Calculated properties

Crystal, Space group, Case, Theory, Lowest optical-branch frequency at the BZ center (negative for an imaginary mode) [cm⁻¹]
D022 VAl3, I4/mmm, +0.5% biaxial strain in the (110) plane, r²SCAN, 225.3
BiPS2I2, #6, -, PET-OMat-S+D3(BJ) (machine-learned potential), -200.3